Computed values

harmonic transition-state theory on RPBE//rev-vdW-DF2 run on OH* → H* + O* on Ru(10-15) finished: decadic logarithm of the forward rate coefficient in s⁻¹ at 200 °C = 4.0, decadic logarithm of the forward rate coefficient in s⁻¹ at 300 °C = 5.6, decadic logarithm of the forward rate coefficient in s⁻¹ at 400 °C = 6.7, log10 of the reverse rate coefficient in s⁻¹ per surface site at 300 °C, for unit coverages of the reacting species = 2.0
harmonic transition-state theory on RPBE//rev-vdW-DF2 run on CH3CCH(a) → CH2CCH(a) + H(a) on the Mo(111) facet finished: decadic logarithm of the forward rate coefficient in s⁻¹ at 200 °C = 8.3, decadic logarithm of the forward rate coefficient in s⁻¹ at 300 °C = 9.0, decadic logarithm of the forward rate coefficient in s⁻¹ at 400 °C = 9.6, log10 of the reverse rate coefficient in s⁻¹ per surface site at 300 °C, for unit coverages of the reacting species = 4.9, log10 of the reaction probability per gas-surface collision at 300 °C = 0.0